Crystal  Space group  System  Functional  Remark  Result
ordered Hf<sub>0.5</sub>Zr<sub>0.5</sub>O<sub>2</sub>  No. 7  Rh at the Hf position, polar orthorhombic phase, Hf and Zr in alternate (001) planes, charge +1, spin 1, about C1 symmetry, nucleus: Hf with 7 O at 2.02 to 2.40 Å, 3.43 Å from the atom with the most spin  HSE06  hardly checked against measurements for such a metal; the isotropic part lacks core polarization  principal ¹⁷⁷Hf hyperfine value (smallest in size) 2.62 MHz; principal ¹⁷⁷Hf hyperfine value (middle in size) 2.85 MHz; principal ¹⁷⁷Hf hyperfine value (largest in size) 4.39 MHz
Si<sub>4</sub>O<sub>5</sub>N<sub>2</sub>-on-silicon system with (001) substrate orientation  -  N atom (bonded to 3 Si at 1.71 to 1.93 Å; 4.2 Å from the defect's centre; 4.1 Å into the amorphous Si4O5N2 from the other interface) at a Si dangling bond (backed by two N and one O) with added O (charge -1; 2.7 Å into the amorphous Si4O5N2 from the interface) in a stack  HSE06  one small model of the interface  intrinsic-atomic-orbital (IAO) charge of N (ground state) -1.12 e
OH-terminated amorphous InGaZnO<sub>4</sub> (6.9 OH nm⁻²)  -  band of the bend of OH bonded to two Zn (one mode per cell) at the reacting site before the step O-H* + SiH3(NiPr2) → O-SiH3* + HNiPr2, cell covering 1.2 square nanometres  PBEsol  not checked against measurements; one small patch, and a learned potential made the glass  infrared intensity (per cell, field normal to the surface) 1.5 km/mol
gas-phase protolysis Ir(acac)(CO)2 + CH3CH(CH3)OH → Ir(CH3CH(CH3)O)(CO)2 + Hacac  -  Hacac: acetylacetone (enol), acac: acetylacetonate  PW6B95-D3(BJ)//ωB97X-D3(BJ)  the same calculation in ωB97M-V missed its lab check on transition metals' reaction enthalpies  reaction enthalpy at 298 K 135.8 kJ/mol
(101) surface of α-cristobalite SiO<sub>2</sub> with 4.9 Q³ silanols/nm²  -  band of the bend of OH bonded to Si (mixed with the bend of CH bonded to two C and Hf; Si-O stretch of OH bonded to Si; the lower in wavenumber of 2 such; one mode per cell) at the reacting site before the step O-Hf(C5H5)2Cl* + H2O → O-Hf(C5H5)2(OH)* + HCl (earlier: HfCp2Cl2 binds at O-H and loses Cl as HCl), cell covering 1.6 square nanometres  PBEsol  not checked against measurements; rough, from few k-points  infrared intensity (per cell, summed over both in-plane directions) 120 km/mol
zinc-blende gallium arsenide  -  Bi at the Ga position, N↑ − N↓ equivalent to 1 μB at q = +1 and 0 μB at q = 0  r2SCAN  such barriers missed their lab check, and real ones can be far lower  classical capture barrier from the configuration-coordinate curves (electron capture at charge +1) 0.26 eV; Marcus capture barrier (electron capture at charge +1) 0.27 eV; classical capture barrier from the configuration-coordinate curves (hole capture at charge 0) 0.60 eV; Marcus capture barrier (hole capture at charge 0) 0.53 eV
oxygen vacancy with an added hydrogen atom near the interface of Al<sub>2</sub>O<sub>3</sub> deposited on Al<sub>0.25</sub>Ga<sub>0.75</sub>N(0001)  -  depth 0.8 Å in a-Al<sub>2</sub>O<sub>3</sub> from interface 1 with the Ga face (0001) of Al<sub>0.25</sub>Ga<sub>0.75</sub>N  HSE06  one site in one model; a nearby site is lower; a lower state of another sort isn't counted; a lower structure may be missing; not checked against measurements  binding energy (positive if bound) relative to interstitial H 4.8 Å into the amorphous Al2O3 (Fermi level at mid-gap of Al0.25Ga0.75N) -0.21 eV
dissociation of adsorbed SiOCH(CH<sub>3</sub>)<sub>2</sub> into adsorbed CH<sub>3</sub>CH(CH<sub>3</sub>)O and adsorbed Si on the Si/Ti-terminated (0001) surface of Ti<sub>5</sub>Si<sub>3</sub>  -  -  harmonic transition-state theory on rev-vdW-DF2  this method missed its lab check on barriers; the program warned about an electronic state  log10 of the forward rate constant in s⁻¹ (200 °C) 9.5; log10 of the forward rate constant in s⁻¹ (300 °C) 10.1; log10 of the forward rate constant in s⁻¹ (400 °C) 10.5; log10 of the backward rate constant in s⁻¹ (300 °C, per site at unit coverages) -1.0
unsupported (001) nanosheet comprising 6 cationic layers of orthorhombic Pca21-ZrO<sub>2</sub>  -  polar axis ∥ c, per 1×2 cell of 53 Å²: 2 OH⁻ on the positive face, 2 H⁺ on the negative face, 2 Gd-for-Zr substitutions, 1 O vacancy, with Gd in the surface cation layer at the negative end of the polarization  LDA on r2SCAN+rVV10 geometries  not checked against measurements; includes a lasting rearrangement of the host  solution energy (taking up bixbyite Gd2O3 and giving off monoclinic ZrO2) -0.474 eV per Gd
HfO2  Pca21  C on O's site next to interstitial H, charge 0, spin 1/2, on the O site with 3 Hf at a mean 2.10 Å, about C1 symmetry, nucleus: Hf with 6 O at 2.07 to 2.22 Å, 1 C at 2.14 Å and 1 H at 2.55 Å, 2.14 Å from the atom with the most spin  r2SCAN on HSE06 geometries  this charge is never the stable one; the electron may be partly the host's own; the isotropic part lacks core polarization  isotropic ¹⁷⁷Hf hyperfine coupling a -29.9 MHz; axial ¹⁷⁷Hf hyperfine coupling b (A∥ = a + 2b) 1.11 MHz
amorphous phase of In-Ga-Zn-O with 1:2:1 cation stoichiometry  -  Ga atom (bonded to 4 O; to 5 O without the defect; 2.31 Å from the defect) at an O vacancy with one H 2.4 Å away (charge -1; as H on metal; the missing O was bonded to 3 Ga; the metals nearest to the vacant site are Ga at 1.4 Å, Zn at 2.0 Å, Ga at 2.3 Å, Zn at 3.0 Å and Ga at 3.2 Å)  r2SCAN  such values missed their lab check; a learned potential made the glass; metals trap two of the electrons, and in HSE06 such forms are almost never as stable as charge +1  quadrupole coupling C_Q of ⁷¹Ga -27.7 MHz; field-gradient asymmetry η 0.29
2H-aluminum nitride  -  defect pair of a N vacancy defect and Zr at the Al position, charge state 0, S = 1, approximately Cs symmetry  PBEsol on HSE06 geometries  -  net spin on all the Al atoms 0.77 electrons; net spin on all the N atoms 0.50 electrons; net spin on all the Zr atoms 0.73 electrons
an N dangling bond (backed by three Ga) with added F near the interface of Si3N4 on the polar faces of GaN  -  1.1 Å into the GaN from interface 2, the N face, (000-1), of GaN against Si3N4  r2SCAN  one site in one model; a lower structure may be missing; the passivant doesn't stay bonded at the defect; the defect moves or rebonds away from this site; a nearby site is lower; a lower state of another sort isn't counted; its depth differs with its charge; the same calculation in HSE06 missed its lab check  transition level above valence band of GaN (0/-1) 0.18 eV
gas-phase reaction RuOClF<sub>3</sub> + HCl → RuOCl<sub>2</sub>F<sub>2</sub> + HF  -  -  transition-state theory with Eckart tunneling on PBE0-D3(BJ)//ωB97X-D3(BJ)  the same calculation in ωB97M-V missed its lab check on rates  log10 of the rate constant in cm³ molecule⁻¹ s⁻¹ (100 °C, high-pressure limit) -18.2; log10 of the rate constant in cm³ molecule⁻¹ s⁻¹ (200 °C, high-pressure limit) -17.2; log10 of the rate constant in cm³ molecule⁻¹ s⁻¹ (300 °C, high-pressure limit) -16.6; log10 of the rate constant in cm³ molecule⁻¹ s⁻¹ (400 °C, high-pressure limit) -16.1
one palladium atom incorporated on the silicon sublattice of CoSi at 3.0 Å below the Co/Si-terminated (100) face  -  -  BEEF-vdW on rescaled rev-vdW-DF2 geometries  the same calculation in rev-vdW-DF2 missed its lab check on pure metals  segregation energy (from the like site 4.4 Å deep, negative if this site is favored) -0.05 eV
OH<sub>2</sub>-for-S substitution in a suspended 2H-MoS<sub>2</sub> monolayer  -  -  r2SCAN+rVV10  the same atoms are lower as another defect; such values missed their lab check  transition level above valence band (+2/+1) 0.16 eV; transition level below conduction band (+2/+1) 1.61 eV; transition level relative to the vacuum level (+2/+1) -6.00 eV; transition level above valence band (+1/0) 0.47 eV; transition level below conduction band (+1/0) 1.30 eV; transition level relative to the vacuum level (+1/0) -5.69 eV
NiSi (nickel monosilicide)  No. 62  Rh interstitial  optB86b-vdW on r2SCAN geometries  not checked against measurements; it pushes an atom of Ni off its site  solution energy (against bulk Rh) 0.14 eV
TaSi<sub>2</sub> (tantalum disilicide)  No. 180  In interstitial  RPBE on r2SCAN geometries  not checked against measurements; it pushes an atom of Si off its site  solution energy (against bulk In) 5.76 eV
CH3C(CH2)NC(CH2)NC(CH3)CH3 adsorbed on Al/Cu-terminated η2-CuAl(001) (axes b < c < a)  -  -  optB88-vdW//rev-vdW-DF2  the same calculation in rev-vdW-DF2 missed its lab check  formation energy (against CH4(g), NH3(g) and H2(g)) 6.23 eV
TiSi<sub>2</sub> (titanium disilicide)  No. 63  C49, axes ordered a < c < b, (010)[100] shear, other stress components relaxed  r2SCAN  past the first instability in r2SCAN  true shear stress (at 21% shear strain) 17.1 GPa; true shear stress (at 22.8% shear strain) 16.9 GPa; true shear stress (at 24.5% shear strain) 14.1 GPa
gas-phase ligand exchange ScCp2Cl + SiH3N(CH3)2 → Sc(N(CH3)2)Cp2 + SiH3Cl  -  -  collision-limit rate theory on ωB97M-V//ωB97X-D3(BJ)  not checked against measurements; no saddle was found, and the real rate may be far lower  log10 of an upper bound on the reaction probability per collision (100 °C, high-pressure limit) -14.7; log10 of an upper bound on the reaction probability per collision (200 °C, high-pressure limit) -12.0; log10 of an upper bound on the reaction probability per collision (300 °C, high-pressure limit) -10.3; log10 of an upper bound on the reaction probability per collision (400 °C, high-pressure limit) -9.0
aqueous oxidation of the Si-Si bond of SiH(OH)<sub>2</sub>-SiH<sub>3</sub> (a silicon cluster model) by peracetic acid with HF  -  microsolvated by 3 additional waters, 1 M etchant with its components preassociated, oxidation via a stepwise route  ωB97M-V/SMD//B3LYP-D4  this method missed its lab check  gas-phase electronic part of the Gibbs energy barrier at 25 °C 20.4 kJ/mol; continuum solvation part of the Gibbs energy barrier at 25 °C -1.7 kJ/mol; zero-point part of the Gibbs energy barrier at 25 °C 2.9 kJ/mol; thermal enthalpy part of the Gibbs energy barrier at 25 °C 1.5 kJ/mol; entropic (-TΔS) part of the Gibbs energy barrier at 25 °C 46.9 kJ/mol
GaN (gallium nitride)  No. 186  ordered alloy with scandium at a site fraction x = 1/6 on the gallium sublattice, wurtzite-type, uncharged Ga<sub>5</sub>ScN<sub>6</sub> cell in space group P31m, under pure shear stress along [-12-10] on (10-10), remaining stresses relaxed  r2SCAN  -  distance between the Ga-N neighbours that the load stretches most (at 17.5% shear strain) 2.038 Å; distance between the Ga-N neighbours that the load stretches most (at 21% shear strain) 2.050 Å; distance between the Ga-N neighbours that the load stretches most (at 24.5% shear strain) 2.060 Å; distance between the Ga-N neighbours that the load stretches most (at 26.3% shear strain) 2.064 Å; distance between the Ga-N neighbours that the load stretches most (at 28% shear strain) 2.067 Å; distance between the Ga-N neighbours that the load stretches most (at 29.8% shear strain) 2.071 Å
reaction Rh(PF3)* → Rh* + PF3* on Al/Rh-terminated RhAl(110) precovered with 11.9 Al per nm²  -  1.01 nm² of surface per periodic cell  r2SCAN+rVV10//rev-vdW-DF2  the same calculation in rev-vdW-DF2 missed its lab check on clean surfaces' barriers  activation barrier from the adsorbed reactant 0.93 eV; reverse activation barrier from the separately adsorbed products 0.42 eV; energy of the transition state less that on the clean surface, both relative to the gas -2.45 eV